{"formula": "gas-phase reaction of Ni(PF₃)₃ with HI giving the oxidative-addition product NiHI(PF₃)₃", "xc": "transition-state theory with Eckart tunneling on PBE0-D3(BJ)//ωB97X-D3(BJ)", "remark": "the same calculation in ωB97M-V missed its lab check on rates; in ωB97M-V at 300 °C it's limited by collisions, so only an upper bound; overstated, as the saddle lies below the reactants; may be far slower at low pressure", "log10(k_∞/cm³ molecule⁻¹ s⁻¹) at 100 °C": -9.6, "log10(k_∞/cm³ molecule⁻¹ s⁻¹) at 200 °C": -9.6, "log10(k_∞/cm³ molecule⁻¹ s⁻¹) at 300 °C": -9.6, "log10(k_∞/cm³ molecule⁻¹ s⁻¹) at 400 °C": -9.6}
{"formula": "Langmuir–Hinshelwood step cyclo[CCHCHCHCHCH](a) + O(a) → cyclo[CCCHCHCHCH](a) + OH(a) over Ru(101̄1)", "xc": "r2SCAN+rVV10//rev-vdW-DF2", "remark": "not checked against measurements", "surface reaction energy ΔE, each adsorbate in its own cell [eV]": 0.33}
{"formula": "copper interstitial in amorphous hydrogenated silicon, 10 at.% hydrogen", "case": "in the -1 charge state, mean over the most stable site of each cell", "xc": "r²SCAN", "remark": "this method missed its lab check; a learned potential made the glass", "distance from Cu to its nearest neighbor [Å]": 2.29}
{"formula": "ZrO₂ in the tetragonal P42/nmc structure with Mg replacing 6.25% of the cations, charge-balanced by vacancies on 3.12% of the O sites", "case": "Zr₃₀Mg₂O₆₂ SQS supercell, one configuration, matched to the polar phase's (001) plane at 0% biaxial strain, own lowest-energy orientation", "xc": "GGA-PBEsol", "remark": "not checked against measurements; the tetragonal cell is distorted, and is tetragonal only on average", "minimum pseudocubic lattice parameter [Å]": 5.056, "intermediate pseudocubic lattice constant [Å]": 5.062, "longest pseudocubic lattice parameter [Å]": 5.228}